Computed values

Task: estimate the PBEsol on HSE06 geometries result for La on Hf's site next to La on Hf's site in HfSiO4 [I41/amd] (charge 0, spin 1, about C1 symmetry, nucleus: Si with 4 O at 1.59 to 1.65 Å, 1.65 Å from the atom with the most spin) (remark: the defect's images may have set the spin's place; the isotropic part lacks core polarization).
Answer: isotropic ²⁹Si hyperfine coupling a 9.61 MHz and axial ²⁹Si hyperfine coupling b (A∥ = a + 2b) -0.35 MHz

Q: What does PBEsol on HSE06 geometries give for Ga on Si's site next to O on C's site in 4H-SiC [P63mc] (4H polytype, charge 0, spin 1/2, on the hexagonal site of Si and the quasi-cubic site of C, about C1 symmetry, nucleus: Si with 4 C at 1.84 to 1.89 Å, 3.15 Å from the atom with the most spin) (remark: the isotropic part lacks core polarization)?
A: The isotropic ²⁹Si hyperfine coupling a is -75.0 MHz and the axial ²⁹Si hyperfine coupling b (A∥ = a + 2b) is -1.32 MHz.

Q: What does PBEsol on HSE06 geometries give for the Fe–Au complex (Fe_i–Au_Si) in Si (charge +1, spin 1, about Cs symmetry, nucleus: Si with 4 Si at 2.34 to 2.40 Å and 1 Fe at 2.57 Å, 2.57 Å from the atom with the most spin) (remark: another electronic state than HSE06's; may be spin-contaminated; the isotropic part lacks core polarization)?
A: The isotropic ²⁹Si hyperfine coupling a is -7.67 MHz and the axial ²⁹Si hyperfine coupling b (A∥ = a + 2b) is 2.43 MHz.

Q: What does HSE06 give for the H–S complex (H_i–S_O) in α-quartz SiO2 (charge 0, spin 1/2, about C1 symmetry, nucleus: Si with 3 O at 1.60 to 1.61 Å and 1 S at 2.09 Å, 2.64 Å from the atom with the most spin) (remark: this charge is never the stable one; the isotropic part lacks core polarization)?
A: The isotropic ²⁹Si hyperfine coupling a is -11.5 MHz and the axial ²⁹Si hyperfine coupling b (A∥ = a + 2b) is -1.44 MHz.

Task: estimate the DD-PBE0 on HSE06 geometries result for Ag on the Si site (Ag_Si) in zincblende SiGe (an ordered alloy, charge -1, spin 1, about C3v symmetry, nucleus: Si with 4 Ge at 2.37 to 2.41 Å, 3.9 Å from the atom with the most spin, mean of 3 alike) (remark: the ground state is unsure; the isotropic part lacks core polarization).
Answer: isotropic ²⁹Si hyperfine coupling a -4.79 MHz and axial ²⁹Si hyperfine coupling b (A∥ = a + 2b) -1.11 MHz

Q: What does r2SCAN on HSE06 geometries give for Si on N's site next to Ti on Si's site in β-Si3N4 [P63/m] (charge +2, spin 3/2, on the N site with 3 Si at a mean 1.74 Å, about Cs symmetry, nucleus: Si with 4 N at 1.71 to 1.78 Å, 3.09 Å from the atom with the most spin, mean of 2 alike) (remark: the ground state is unsure; the isotropic part lacks core polarization)?
A: The isotropic ²⁹Si hyperfine coupling a is -6.29 MHz and the axial ²⁹Si hyperfine coupling b (A∥ = a + 2b) is -0.39 MHz.

Task: estimate the HSE06 result for Ni on the Si site (Ni_Si) in sinoite (Si2N2O) (charge -1, spin 3/2, about C1 symmetry, nucleus: Si with 1 O at 1.63 Å and 3 N at 1.69 to 1.73 Å, 3.05 Å from the atom with the most spin) (remark: the isotropic part lacks core polarization).
Answer: isotropic ²⁹Si hyperfine coupling a -0.65 MHz and axial ²⁹Si hyperfine coupling b (A∥ = a + 2b) -0.40 MHz

Q: What does HSE06 give for a vacancy of O next to a vacancy of O in ZrSiO4 [I41/amd] (charge -1, spin 1/2, about C2 symmetry, nucleus: Si with 3 O at 1.68 to 1.69 Å, 3.32 Å from the atom with the most spin, mean of 2 alike) (remark: this charge is never the stable one; the isotropic part lacks core polarization)?
A: The isotropic ²⁹Si hyperfine coupling a is 44.4 MHz and the axial ²⁹Si hyperfine coupling b (A∥ = a + 2b) is 1.54 MHz.